DFT results

PbSiGe2 in R3m, (11-20) surface, 4.2 Å film by PBEsol → mean distance to the nearest neighbour 2.471 Å, distance between the film's outermost nuclei 3.074 Å, shortest distance between two atoms 2.379 Å
Ge3C in P63mc, neutral Cu interstitial, 32-atom cell by PBE → density of states within about 0.4 eV of the Fermi level 0.207 states/eV per atom
Hf2MgO5 in Cmcm by r²SCAN → lattice constant a 3.939 Å, lattice constant b 10.26 Å, lattice constant c 10.36 Å, density 7.315 g/cm³, mean distance to the nearest neighbour 2.008 Å, shortest distance between two atoms 1.966 Å
YSc2AlN4 in P2, neutral Y vacancy (site 1 of 2), 32-atom cell, from the pure elements by PBEsol (remark: doubtful: it includes the strain energy of another functional's geometry) → defect formation energy 8.7 eV